Task: estimate the GAM result for a two-dimensional structure of triclinic CoSb2F12 (space group P-1) (1 layer).
Answer: ionization energy 7.93 eV

Task: estimate the DFT (LDA) result for a two-dimensional structure of monoclinic CoCl3 (space group C2/m) (3 layers).
Answer: ionization energy 6.57 eV

Task: estimate the sX-LDA result for cubic PdRb2F6 (111) (space group Fm-3m) (19.8 Å film).
Answer: ionization energy 9.86 eV

Q: What does DFT-r2SCAN give for trigonal PtRbO6I (11-20) (space group P312) (5.2 Å film)?
A: The ionization energy is 6.19 eV.

Task: estimate the rVV10 result for a sheet of Pb2GeBr6 (space group P-31m) (2 layers).
Answer: ionization energy 6.82 eV

Task: estimate the optPBE-vdW result for cubic HfCdF6 (001) (space group Fm-3m) (12.6 Å film).
Answer: ionization energy 9.83 eV

Q: What does LAK give for the (001) surface of MgBi2O6 (space group P42/mnm) (14.7 Å film)?
A: The ionization energy is 6.95 eV.

Q: What does HISS give for trigonal V2BaF6 (10-11) (space group P-31m) (14.3 Å film) (remark: not the ground state)?
A: The ionization energy is 4.89 eV.